We ran PBEsol on Mn diffusion along the Σ7 (21-30)[0001] symmetric tilt grain boundary in hcp Ru (remark: the same calculation in r2SCAN missed its lab check) and found that its E_segr vs the solute in its ground-state site in bulk Ru (<0 = bound) is -0.16 eV.